a-InGaZnO$_{4}$ (cooling rate 270 K/ps), O atom (bonded to 1 Ga and 2 Zn; 2.77 Å from the defect) at an O vacancy (charge +2; the missing O was bonded to 1 In, 1 Ga and 1 Zn; nearest metals Zn at 2.0 Å, In at 2.3 Å, Ga at 2.5 Å, Zn at 3.1 Å and In at 3.3 Å) / HSE06 on r²SCAN geometries (remark: such values missed their lab check; a learned potential made the glass) / ¹⁷O C_Q 4.86 MHz
W in place of one N atom 0.8 Å below the N-terminated ε-TaN(10-11) surface, optimized geometry has W off its nominal site / BEEF-vdW on rescaled rev-vdW-DF2 geometries (remark: the same calculation in rev-vdW-DF2 missed its lab check on pure metals; reference state: metastable, as a structure with a displaced host atom lies over 1 eV lower) / E$_{segr}$ from a like site at 4.8 Å depth to this site (negative if exothermic) -6.20 eV
Ru(0001) with 4.0 Cl/nm² on the terrace, etch step *RuOCl2 + *Cl → RuOCl3(g) (the Ru is an adatom, and takes Cl from the terrace), 1.01 nm² supercell / RPBE//r²SCAN+rVV10 (remark: not checked against measurements; the saddle may be that of another motion) / E$_{a}$ 0.72 eV / E$_{TS}$ − E$_{products}$(ads) 0.06 eV
gas-phase dissociative electron attachment e⁻ + iPrCp → C5H4 (SMILES [C]1C=CC=C1) + iPr⁻, parent molecule: isopropylcyclopentadienyl radical / ωB97M-V//ωB97X-D3(BJ) (remark: not checked against measurements) / 0 K thermochemical threshold energy 4.65 eV
NH$_{3}$ on the (0001) face of α-quartz SiO$_{2}$ with 9.7 F per nm², 0.70 intact molecules per nm² / r²SCAN+rVV10 / surface deformation energy 1.15 eV / adsorbate contribution to the deformation energy 0.00 eV / interaction energy of the deformed adsorbate and surface -1.82 eV / E$_{c}$^nl contribution to E$_{ads}$ -0.13 eV / zero-point vibrational energy difference upon adsorption 0.16 eV / highest normal-mode wavenumber of the adsorbate in the harmonic approximation 3563 cm⁻¹
gas-phase reaction Mn(thd)2 → Mn(thd) + thd, thd: 2,2,6,6-tetramethyl-3,5-heptanedionato / ωB97M-V//PBE0-D3(BJ) (remark: not checked against measurements) / BDE at 298 K 459.4 kJ mol⁻¹ / reaction Gibbs free energy at 298 K and 1 bar 392 kJ mol⁻¹ / reaction Gibbs free energy at 500 K and 1 bar 344 kJ mol⁻¹ / reaction Gibbs free energy at 700 K and 1 bar 296 kJ mol⁻¹
amorphous In-Ga mixed oxide with a molar In-to-Ga ratio of 1:2, In atom (neighbours O at 2.08, 2.17, 2.18, 2.25, 2.27 and 2.36 Å; nearest metal Ga at 3.17 Å), undefected host, quenched structure no. 1 / HSE06 ΔSCF on r²SCAN geometries (remark: not checked against measurements; a learned potential made the glass) / In 3d binding energy relative to the average for indium in the defect-free film 0.33 eV
monoclinic ZrO$_{2}$, pair made of carbon substituting for oxygen and an oxygen vacancy defect (CO–VO), charge +1, spin 1/2, on the O site with 4 Zr at a mean 2.21 Å and the O site with 3 Zr at a mean 2.09 Å, about C1 symmetry, nucleus: O with 4 Zr at 2.16 to 2.27 Å, 2.62 Å from the atom with the most spin / r²SCAN on HSE06 geometries (remark: this charge is never the stable one; the sign means little, as η is near 1) / e²qQ/h for ¹⁷O 0.88 MHz
a-In–Ga–Zn–O with cation ratio In:Ga:Zn = 3:1:2, O atom (bonded to 4 Zn; 3.22 Å from the defect) at an O vacancy (charge +2; the missing O was bonded to 1 In and 2 Zn; nearest metals Zn at 2.2 Å, In at 2.6 Å, Zn at 2.9 Å, Zn at 3.2 Å and In at 3.2 Å) / LAK on r²SCAN geometries (remark: such values missed their lab check; a learned potential made the glass) / ¹⁷O C_Q -1.05 MHz
diamond cubic Si in Fd-3m, B on Si's site next to N on Si's site, charge -1, spin 1/2, about C3v symmetry, nucleus: Si with 4 Si at 2.35 to 2.36 Å, 8.13 Å from the atom with the most spin, mean of 3 alike / PBEsol on HSE06 geometries (remark: sensitive to the k-mesh) / net spin within the atom's Voronoi cell 0.005 electrons
bare C54-TiSi2(001), C atom (bonded to O and Co, and to 2 Si and Ti of the surface) of intact adsorbed CoCp(CO)2, coverage 0.64 per nm² / PBEsol ΔSCF on r²SCAN+rVV10 geometries (remark: not checked against measurements; the thin slab distorts; the surface is metastable, as it has a lower form; at best metastable, as a reacted form is lower; a bond of the surface opens) / ΔE$_{B}$(C 1s) relative to C bound to O and Co in CoCp(CO)2 gas after adding Φ of the adsorbate-free surface -4.53 eV
cleavage of nitrogen from surface-bound HCN, with CH and N both staying adsorbed, on tetragonal MoSi$_{2}$(112) terminated by silicon / RPBE//rev-vdW-DF2 (remark: not checked against measurements; the surface itself rearranges) / ΔE of reaction with adsorbates at infinite separation -0.85 eV
supported cluster of 4 iridium atoms on bare β-Si$_{3}$N$_{4}$(0001), no chemical reaction with the support / DFT (PBEsol) (remark: the same calculation in r2SCAN+rVV10 missed its lab check; its magnetic state differs between methods; the surface is metastable, as it has a lower form) / energy of the heaped or upright form less the flat-lying form 0.03 eV
otherwise unpassivated Ge(001)-(2×1), reaction H* + H* → H2(g) (recombinative desorption) at neighbouring atoms of two dimers in one row (Ge-H and Ge-H), 2.56 nm² supercell / r²SCAN+rVV10 / ZPE correction to E$_{a}$ -0.11 eV / change in zero-point energy on reaction to the separated products -0.13 eV
Si vacancy with added 3 H near the interface of SiO2 on the polar faces of 4H-SiC, 3.2 Å into the 4H-SiC from its (0001) silicon-face interface with SiO$_{2}$ (interface 1) / HISS (remark: one site in one model; one charge is only metastable; the same calculation in HSE06 missed its lab check) / defect level (+1/0) above E$_{V}$ of 4H-SiC -0.31 eV
adsorbate-free W(110), O atom (bonded to C, and to W of the surface; accepting an H bond from O) of intact adsorbed hexafluoroacetylacetone (enol), surface coverage 0.88 nm⁻² / r²SCAN on r²SCAN+rVV10 geometries / Bader charge on O in the ground state -1.13 e / Bader charge of O with the core hole (hole charge included) -0.72 e / extra electrons in the adsorbate's Bader volumes with the core hole relative to the ground state (overestimate of charge transfer) 0.66
amorphous Al2O3 with 7.2 OH per nm², isopropoxodimethylaluminium adsorbed on a full inhibitor layer of acetylacetone (enol) (bound by Hacac + OH* → C5H7O2* + H2O; 3.6 per nm²), 1.11 nm² cell, gas at 10 Pa / transition-state theory on HSE06-D3(BJ)//r²SCAN+rVV10 (remark: not checked against measurements; one patch of a glass that a learned potential made; the slab has a lower form; with estimated vibrations) / log10 of the equilibrium fractional coverage by the intact molecule at 250 °C, ignoring reactions -2.4
an O vacancy in amorphous In-Ga oxide (In:Ga = 1:1), 180-atom sample no. 2, Fermi level at the conduction band minimum, against ½O2 / DD-PBE0 (remark: a learned potential made the glass; not checked against measurements; corrected for the glass's own relaxation) / min. E$_{f}$ over sites (charge state +2) 3.20 eV
trigonal Te in P3$_{1}$21, no. 152, substitutional phosphorus (PTe) / DD-RSH-CAM + a hydrogenic model with r²SCAN's band mass (remark: an unsure finite-size correction; spin-orbit coupling matters here, and is left out; this method missed its lab check) / (-/0) defect level above the top of the valence band 0.00 eV / (-/0) defect level below the bottom of the conduction band 0.44 eV
GaMe3 adsorbed on amorphous Si2N2O with 1.7 NH2, 3.4 OH and 3.4 NH per nm², 0.85 intact molecules per nm² / r²SCAN+rVV10 (remark: one small patch, and a learned potential made the glass; the surface is metastable, as it has a lower form) / Bader net charge on the adsorbed molecule or its fragments -0.02 e / change in vacuum level on adsorption 0.38 eV
LuRuB$_{2}$ in Pnma, no. 62, r2SCAN-relaxed structure, b < a < c / r²SCAN+SOC / ballistic conductance per unit area across the (001) plane 0.298 ×10¹⁵ S/m² / ballistic conductance per unit area across the (100) plane 0.298 ×10¹⁵ S/m² / ballistic conductance per unit area across the (010) plane 0.327 ×10¹⁵ S/m² / ballistic conductance per unit area across the (110) plane 0.314 ×10¹⁵ S/m² / ballistic conductance per unit area across the (101) plane 0.298 ×10¹⁵ S/m² / ballistic conductance per unit area across the (011) plane 0.320 ×10¹⁵ S/m²
4H-SiC, pair made of boron substituting for carbon and fluorine substituting for carbon (BC–FC), most stable geometry for each charge state / r2SCAN meta-GGA (remark: not checked against measurements) / relaxation volume in charge state 0 9.2 Å³ / formation energy sensitivity to equibiaxial tensile strain in the (001) plane for the defect with charge 0, ∂E$_{form}$/∂ε -173 meV/% / strain derivative of the defect formation energy for uniaxial stress along [100] (tensile strain positive), charge state 0, minimum over defect orientations -152 meV/% / strain derivative of the defect formation energy for uniaxial stress along [100] (tensile strain positive), charge state 0, maximum over defect orientations 79 meV/%
hydroxylated ($\bar{1}$11) surface of monoclinic HfO$_{2}$ with 2.3 terminal and 2.3 bridging OH groups per nm², surface O atom (bonded to Mo of the adsorbate; accepting an H bond from O; 0.8 Å above the adsorbate-free surface's top heavy atom) beside the adsorbed product of the step O-H* + MoCl5 → O-MoCl4* + HCl, surface coverage 0.76 nm⁻² / r²SCAN ΔSCF on r²SCAN+rVV10 geometries (remark: its lab check passed, but had no case like this; the product may have lower forms) / O 1s core-level binding energy (CLBE, from the surface's pre-adsorption vacuum level, aligned to one measured peak) 536.38 eV / ΔBE(O 1s) vs. the substrate peak 1.18 eV / O 1s XPS shift due to initial-state effects, measured from the substrate's own peak 1.63 eV / final-state (screening) contribution to the O 1s binding energy shift from the substrate line -0.45 eV
the gas-phase reaction MoO2(acac)2 → MoO2(CH3C(O)CHC(CH2)O) + Hacac, Hacac: acetylacetone (enol), acac: acetylacetonate / rev-vdW-DF2//PBE0-D3(BJ) (remark: not checked against measurements) / enthalpy change for the reaction at 298 K 176.0 kJ mol⁻¹